Computed values

Task: estimate the PBEsol result for In4AlAs2Sb3 (Cm, monoclinic).
Answer: E_form -0.1 eV/atom

Q: What does PET-OMat-S (machine-learned potential) give for CaBe2AsP (C2/m)?
A: The E_form is -0.7 eV/atom.

Q: What does PET-OMat-S (machine-learned potential) give for NiCuAl (P3m1, trigonal)?
A: The E_form is -0.2 eV/atom.

Task: estimate the PBE result for a sheet of ZrTaS4 (P2/m) (1 layer) (remark: doubtful: it includes the strain energy of another functional's geometry).
Answer: E_form -1.3 eV/atom